compound & symmetry & case & theory & remark & formation energy [eV] \\
\hline
YAlSn$_{2}$ & #123 & Y$_{\mathrm{Sn}}^{0}$ center, 32-atom cell, from the pure elements & TPSS & doubtful: it includes the strain energy of another functional's geometry & -0.1 \\
TiSnS4 & P2221 & neutral Ti vacancy, 24-atom cell, from the pure elements & PBEsol & - & 5.2 \\
monazite-type CaSO$_{4}$ & #14 & O$_{\mathrm{i}}^{0}$ center, 24-atom cell, from the pure elements & r2SCAN+rVV10 & - & 2.7 \\
LaAg2O4 & I41/a & neutral He interstitial, 28-atom cell, from the pure elements & r2SCAN+D3(BJ) & - & 2.1 \\
Mg6Sn5Bi & C2/m & neutral Sn interstitial, 24-atom cell, from the pure elements & MS-PBEl & doubtful: it includes the strain energy of another functional's geometry & 1.9 \\
SnGeSeTe & #6 & Se$_{\mathrm{Te}}^{0}$ center, 32-atom cell, from the pure elements & LDA & doubtful: it includes the strain energy of another functional's geometry & -0.3 \\
CsRbMg$_{2}$Sb$_{2}$ & #99 & v$_{\mathrm{Cs}}^{0}$ center, 24-atom cell, from the pure elements & SCAN & doubtful: it includes the strain energy of another functional's geometry & 2.0 \\
AlSeO$_{4}$F & #2 & F$_{\mathrm{i}}^{0}$ center, 28-atom cell, from the pure elements & LDA & doubtful: it includes the strain energy of another functional's geometry & 0.6 \\
ordered Sn$_{0.0625}$Ge$_{0.875}$Si$_{0.0625}$ & #160 & v$_{\mathrm{Ge}}^{0}$ center (site 9 of 14), 48-atom cell, from the pure elements & PET-OMat-S (machine-learned potential) & - & 2.2 \\
YAgCuIn & #216 & Cu$_{\mathrm{Y}}^{0}$ center, 32-atom cell, from the pure elements & r2SCAN & - & 2.3 \\
CaAg$_{4}$Al$_{8}$Si & #99 & Si$_{\mathrm{Ag}}^{0}$ center (site 4 of 4), 28-atom cell, from the pure elements & HSE06 & doubtful: it includes the strain energy of another functional's geometry & 0.2 \\
SrY$_{2}$Ag$_{2}$Al$_{7}$ & #12 & v$_{\mathrm{Ag}}^{0}$ center, 36-atom cell, from the pure elements & SevenNet-l3i5 (machine-learned potential) & - & 0.9 \\
ScCu$_{4}$Al & #216 & Cu$_{\mathrm{Sc}}^{0}$ center, 24-atom cell, from the pure elements & LDA & doubtful: it includes the strain energy of another functional's geometry & 2.2 \\
CaMgIn & P31m & neutral Mg vacancy, 27-atom cell, from the pure elements & SevenNet-l3i5 (machine-learned potential) & doubtful: it relaxed to a cell whose proportions differ from the given one's by over 8% & 0.9 \\
Zr2S3 & C2/m & neutral S vacancy (site 2 of 2), 30-atom cell, S-rich & PBEsol & - & 3.6 \\
V$_{12}$Al$_{3}$Ge & #47 & Va$_{\mathrm{V}}^{0}$ center (site 3 of 5), 32-atom cell, from the pure elements & HSE06 & doubtful: it includes the strain energy of another functional's geometry & 2.7 \\
LiCrP$_{2}$O$_{7}$ & #4 & v$_{\mathrm{Li}}^{0}$ center, 44-atom cell, from the pure elements & r2SCAN & doubtful & 4.7 \\
Sr$_{2}$Mg$_{4}$SnGe$_{3}$ & #115 & v$_{\mathrm{Ge}}^{0}$ center (5-fold site), 30-atom cell, from the pure elements & r2SCAN+SOC & - & 2.3 \\
Cd7HgSe7Te & Cm & neutral H interstitial, 32-atom cell, from the pure elements & LDA & doubtful: it includes the strain energy of another functional's geometry & 1.1 \\
GaB$_{2}$P$_{3}$ & #8 & v$_{\mathrm{B}}^{0}$ center (site 4 of 4), 24-atom cell, from the pure elements & PBEsol & doubtful: the cell, or its vacuum, may be too small for this result & 2.1 \\
CaZnGe & P31m & neutral Zn-on-Ge antisite (3-fold site), 27-atom cell, from the pure elements & r2SCAN+D3(BJ)+SOC & - & 1.5 \\
Na2SO3 & P-3 & neutral S vacancy, 36-atom cell, from the pure elements & r2SCAN & - & 9.9 \\
ordered ZrSe$_{1.5}$Te$_{0.5}$ & - & v$_{\mathrm{Zr}}^{0}$ center (next to 4 Se and 2 Te) in a sheet, 24-atom cell, from the pure elements & vdW-DF-cx & doubtful: it includes the strain energy of another functional's geometry & 5.4 \\
La$_{2}$NiTiO$_{6}$ & #148 & v$_{\mathrm{O}}^{0}$ center, 30-atom cell, from the pure elements & PBEsol & not the ground state; doubtful & 4.5 \\